* α-gallium(III) fluoride: r2SCAN+U density 4.56 g/cm3 [measured: density 4.47 g/cm³ (298 K)]
* ScRh3Ir2 (R-3m): r2SCAN formation energy from the elements -0.47 eV atom⁻¹
* KSbCl4 (Ama2): HSE06 calculated band gap E_g 4.19 eV
* RbB2F7 (C2/c): r2SCAN+rVV10 atomic volume 15.1 Å^3/atom
* BaH2TeO2F4 (Pmn21): r2SCAN maximum thickness-extensional electromechanical coupling k_t² 1.5 %, highest longitudinal piezoelectric charge constant 11.6 pC/N, e_33,max 0.30 C/m², largest thin-film transverse piezoelectric coefficient e31,f 0.41 C/m², maximum longitudinal piezoelectric voltage coefficient 105.4 mV m/N, highest thin-film figure of merit for energy harvesting (e31,f²/ε) 2.8 GPa
* La2I (P-3m1): the learned potential PET-MAD, at its own relaxed structure and not DFT's volume V after geometry optimisation with a machine-learned force field 37.45 Å^3/atom, MLFF-predicted E_form after MLFF relaxation -0.771 eV atom⁻¹, energy relative to competing phases from a machine-learning potential at its own optimized geometries 30 meV atom⁻¹
* YAgS2 (I41md): r2SCAN atomic volume 22.0 Å^3/atom
* Li3CoO4 (P-1): a learned potential, quasi-harmonic to first order, on a structure that the potential relaxed and DFT didn't direction-averaged linear CTE at room temperature (MLIP) 19.4 ×10⁻⁶ K⁻¹, Grüneisen parameter γ at room temperature (MLIP) 1.44, thermal pressure coefficient at room temperature from a machine-learning potential 5.46 MPa/K
* Sb3O3(BO3) (R3): HSE06 calculated E_g^dir 4.65 eV
* BaAc2Te4 (I-42d): r2SCAN+rVV10 atomic volume 36.5 Å^3/atom
* NaSr2Ca2 (P63/mmc): r2SCAN formation energy from the elements 0.05 eV atom⁻¹
* Cs3Na2SnAs3 (P-62m): r2SCAN+rVV10 density 3.98 g/cm3, formation energy with respect to competing phases 98 meV atom⁻¹, energy of cohesion 2.46 eV atom⁻¹
* ZrSiS (P4/nmm): r2SCAN electrical resistivity of a square nanowire 8 nm wide at room temperature (r2SCAN) 60.1 uOhm cm
* RaPb2F6 (I4/mmm): HSE06 calculated band gap E_g 5.22 eV
* ZrAs (P63/mmc): a learned potential, at 300 K with vibrations, on a structure that the potential relaxed and DFT didn't MLIP atomic volume at room temperature with phonon contributions 20.19 Å^3/atom
* caesium hexafluoroantimonate (R-3), gap: HSE06, wavelength: 589, thickness: 500: r2SCAN with independent particles and HSE06's gap independent-particle electronic dielectric constant 2.07
* CuHgAlBr6 (C2): HSE06 calculated band gap E_g 2.56 eV
* TaO2(OCN) (P21): r2SCAN, of the electrons alone index of refraction 1.916, double refraction 0.285
* LiZr2MoIn2 (P4/mmm): r2SCAN, with faces that a learned potential relaxed and DFT didn't 5 nm particle formation energy from slabs optimized with a machine learning potential rather than DFT -0.038 eV atom⁻¹
* Li2PtTe (F-43m): r2SCAN+rVV10, from the optical spectrum Drude plasma frequency 2.02 eV
* Th2RuZn (Fm-3m): r2SCAN net spin moment 0.00 Bohr magnetons per atom
* Hg2SnCl6 (R3m): r2SCAN density 4.39 g/cm3, formation energy with respect to competing phases 48 meV atom⁻¹, energy of cohesion 2.22 eV atom⁻¹
* NaSr3F6 (R-3m): rev-vdW-DF2 atomic volume 18.9 Å^3/atom
* cubic CsSnCl3 (Pm-3m): r2SCAN, of the electrons alone double refraction 0.000, index of refraction 2.278